First-principles data

Within r2SCAN and r2SCAN+rVV10, ordered W0.25Mo0.75Se0.5S1.5 [#187] is found to have a no of 3.845 and a refractive index nc (E ∥ c) of 2.442. Rb3Ta(O2)4 [I-42m] was studied in DFT (r2SCAN), where its no equals 1.613 and its refractive index nc (E ∥ c) equals 1.625. Measurements on Sr2Nb2O7 (Cmc21) find a refractive index of 2.06 (at 589 nm, least principal value) and a refractive index of 2.17 (at 589 nm, greatest principal value). strontium pyroniobate [#36] was studied in DFT (r2SCAN), where its index of refraction for a-polarized light equals 2.149, its nb equals 2.021 and its refractive index nc (E ∥ c) equals 2.090. Within r2SCAN and r2SCAN+rVV10, Ag1 Bi1 S8 Y4 [#160] is found to have a no of 2.426 and a refractive index nc (E ∥ c) of 2.485. Within r2SCAN and r2SCAN+rVV10, niobium oxytriiodide [#5] is found to have a nb of 2.470, an index of refraction (polarization at polar angle 57° from z, azimuth 0° from x) of 2.577 and an index of refraction (polarization at polar angle 33° from z, azimuth 180° from x) of 2.600. Ag1 In1 Mg2 S4 [#121] was studied in DFT (r2SCAN), where its no equals 2.206 and its refractive index nc (E ∥ c) equals 2.176. Ge2 O8 Sc1 Ta1 [#119] was studied in DFT (r2SCAN), where its no equals 2.048 and its refractive index nc (E ∥ c) equals 2.162. LiZnPO4·H2O [Pna21] was studied in DFT (r2SCAN), where its index of refraction for a-polarized light equals 1.562, its nb equals 1.556 and its refractive index nc (E ∥ c) equals 1.584. Within DFT (r2SCAN), hexagonal gallium(III) sulfide is found to have a no of 2.327 and a refractive index nc (E ∥ c) of 2.357. Within r2SCAN and r2SCAN+rVV10, Ba2 S3 [#109] is found to have a no of 2.232 and a refractive index nc (E ∥ c) of 2.174. Within DFT (r2SCAN), ordered CuAlTe1.5Se0.5 [#5] is found to have an index of refraction (polarization at polar angle 27° from z, azimuth 0° from x) of 2.865, a nb of 2.868 and an index of refraction (polarization at polar angle 63° from z, azimuth 180° from x) of 2.884. Within DFT (r2SCAN), Ag2MgScF7 [Imm2] is found to have an index of refraction for a-polarized light of 1.587, a nb of 1.575 and a refractive index nc (E ∥ c) of 1.570. Ga5 La3 O14 Zr1 [#150] was studied in DFT (r2SCAN), where its no equals 1.957 and its refractive index nc (E ∥ c) equals 1.983. Within DFT (r2SCAN), ordered Ba1.5Sr0.5ZnWO6 [#160] is found to have a no of 2.126 and a refractive index nc (E ∥ c) of 2.125. C6H4Cu2N2S2 [#40] was studied in DFT (r2SCAN), where its index of refraction for a-polarized light equals 1.887, its nb equals 1.932 and its refractive index nc (E ∥ c) equals 2.440. Within DFT (r2SCAN), Ag2 Ba1 S4 Zr1 [#23] is found to have an index of refraction for a-polarized light of 2.589, a nb of 2.562 and a refractive index nc (E ∥ c) of 2.509.